Simulation summary

LAK run on ordered Si1.5Ge0.5C3 (Cm, monoclinic) finished: calculated band-gap energy = 1.23 eV
r2SCAN meta-GGA run on NbIrCuAl (F-43m, cubic) finished: lowest zone-center optical phonon frequency (negative if imaginary) = 97.68 1/cm
PET-MAD-S 1.6 (machine-learned potential) run on ordered CdS0.625Te0.375 (P3m1, trigonal) finished: lowest zone-center optical phonon frequency (negative if imaginary) = 16.95 1/cm, mean phonon thermal conductivity κph at a temperature of 300 K = 3.061 W m-1 K-1, in-plane (⊥ c) lattice thermal conductivity at 300 K = 3.564 W m-1 K-1, c-axis component of the lattice thermal conductivity tensor at 300 K = 2.055 W m-1 K-1, isotopically pure lattice thermal conductivity κ_pure at 300 K, averaged over x, y and z = 3.124 W m-1 K-1
r2SCAN meta-GGA run on Ta2PtPd (Cmmm, orthorhombic) finished: N(E) within ~0.2 eV of EF = 0.612 states/eV per atom, Fermi-surface average of vF = 5.644 10⁵ m/s, isotropically averaged Drude plasma energy = 6.235 eV, directionally averaged resistivity–mean free path product = 8.276 10⁻¹⁶ Ω m²